Simulation summary

crystal & case & theory & remark & C_Q (e²qQ/h) of ¹¹⁵In [MHz] \\
\hline
amorphous InGaZnO₄ generated with a cooling rate of 270 K/ps & In atom (bonded to 4 O; to 5 O without the defect; 2.54 Å from the defect) at interstitial H (charge -1; as H on metal; nearest metals Ga at 1.6 Å, Ga at 2.3 Å, In at 2.5 Å, Ga at 3.0 Å and Ga at 3.2 Å) & HSE06 on r2SCAN geometries & such values missed their lab check, which had only other elements; a learned potential made the glass; usually not the lowest form at this charge & 215 \\